According to r2SCAN+SOC, electrons in SnBrCl (Pnma) has a 900 K Seebeck coefficient when doped to 1e+18 carriers per cubic centimeter of -672 μV K⁻¹, a 900 K Seebeck coefficient when doped to 1e+19 carriers per cubic centimeter of -474 μV K⁻¹, a 900 K Seebeck coefficient when doped to 1e+20 carriers per cubic centimeter of -277 μV K⁻¹ and a 900 K Seebeck coefficient when doped to 1e+21 carriers per cubic centimeter of -99 μV K⁻¹.